DFT results

* HfWC (P3m1), (11-20) surface, 7.7 Å film: PW91 average DOS within approximately ±0.2 eV of the Fermi level 0.680 states/eV per atom
* WTiO4 (I-4m2), (100) surface, 7.9 Å film: PBEsol average DOS within approximately ±0.2 eV of the Fermi level 0.144 states/eV per atom
* HfMo (Cmmm, #65), (010) facet, 12.3 Å slab: optB86b-vdW average DOS within approximately ±0.2 eV of the Fermi level 1.026 states/eV per atom
* Ga$_3$N$_2$As (I$\bar{4}$m2, #119): PBE+D3(BJ) average DOS within approximately ±0.2 eV of the Fermi level 0.096 states/eV per atom
* MgCuSn (F$\bar{4}$3m, #216), (110) facet, 6.6 Å slab: PBE (remark: doubtful) average DOS within approximately ±0.2 eV of the Fermi level 0.414 states/eV per atom
* MoReS$_4$ (Pm, #6): LDA+SOC average DOS within approximately ±0.2 eV of the Fermi level 0.463 states/eV per atom
* MoCoSi, (110) thin film, thickness ≈ 8 Å, indices referred to the ordered cell, Ti substituted for the outermost Co: PBE average DOS within approximately ±0.2 eV of the Fermi level 0.793 states/eV per atom, spin polarization around the Fermi energy -2.04 %, largest on-site spin moment 0.260 μB
* NiFe (R$\bar{3}$m, #166), (10$\bar{1}$0) facet, 4.3 Å slab: PBEsol average DOS within approximately ±0.2 eV of the Fermi level 1.124 states/eV per atom, spin polarization around the Fermi energy -69.04 %, largest on-site spin moment 2.844 μB
* face-centered cubic Cd, (111) facet, 17.7 Å slab: PBE average DOS within approximately ±0.2 eV of the Fermi level 0.330 states/eV per atom
* CuAl$_4$ (I4/m, #87), (001) facet, 5.9 Å slab: PBE average DOS within approximately ±0.2 eV of the Fermi level 0.564 states/eV per atom
* C49 TiSi2 (Cmcm), (100) surface, 7.0 Å film: PBEsol average DOS within approximately ±0.2 eV of the Fermi level 0.602 states/eV per atom
* half-Heusler NiMnSb (F$\bar{4}$3m, #216), (110) facet, 8.2 Å slab: PBEsol average DOS within approximately ±0.2 eV of the Fermi level 0.374 states/eV per atom, spin polarization around the Fermi energy 61.39 %, largest on-site spin moment 3.777 μB
* LiHg$_3$, (0001) thin film, ≈7-Å-thick layer: PBEsol (remark: doubtful) average DOS within approximately ±0.2 eV of the Fermi level 0.438 states/eV per atom
* AuZn (P63/mmc), (10-10) surface, 10.5 Å film: PBE average DOS within approximately ±0.2 eV of the Fermi level 0.200 states/eV per atom
* Ni3In2Sb2, (001) film, about 10 Å thick (on the ordered crystal's own axes): PW91 (remark: doubtful) average DOS within approximately ±0.2 eV of the Fermi level 0.642 states/eV per atom
* TiSnSSe$_3$ (Pm, #6), free-standing 2D crystal, 2L: LDA (VWN) average DOS within approximately ±0.2 eV of the Fermi level 0.221 states/eV per atom
* AlSb (R$\bar{3}$m, #166), free-standing 2D crystal, 1-layer slab: LDA average DOS within approximately ±0.2 eV of the Fermi level 0.457 states/eV per atom
* Li$_2$Au$_5$ (C2/m, #12): PBE average DOS within approximately ±0.2 eV of the Fermi level 0.278 states/eV per atom
* bcc Fe, (001) facet, 8.4 Å slab: WC average DOS within approximately ±0.2 eV of the Fermi level 1.430 states/eV per atom, spin polarization around the Fermi energy -25.43 %, largest on-site spin moment 2.893 μB
* HfMoN$_2$ (P$\bar{6}$m2, #187), (11$\bar{2}$0) facet, 7.2 Å slab: PW91 average DOS within approximately ±0.2 eV of the Fermi level 0.419 states/eV per atom
* LaNi$_2$SiGe (I4mm, #107), (110) facet, 6.2 Å slab: PBEsol average DOS within approximately ±0.2 eV of the Fermi level 0.648 states/eV per atom
* VS$_2$ (P$\bar{3}$m1, #164), free-standing 2D crystal, 4L: PBE average DOS within approximately ±0.2 eV of the Fermi level 0.680 states/eV per atom
* ZrVNi$_4$ (C2/m, #12), (100) facet, 11.7 Å slab: PBEsol average DOS within approximately ±0.2 eV of the Fermi level 0.794 states/eV per atom
* AgCd (Pm-3m), (110) surface, 9.4 Å film: PBEsol (remark: doubtful) average DOS within approximately ±0.2 eV of the Fermi level 0.318 states/eV per atom